compound; symmetry; case; functional; work function [eV]
Ba2Bi; I4/mmm; (100) surface, 10.4 Å film; GGA-PBEsol; 2.16
Mo3Co3Al2; R32; (10-10) surface, 8.0 Å film; optB88-vdW; 4.38
Sr2Pt2In; C2/c; (010) surface, 11.9 Å film; GAM; 3.03
Au2InY; -; (11-20)-oriented film, ~9 Å thick, indexed on the ordered crystal's axes, outermost Au replaced by Pt; r²SCAN; 3.93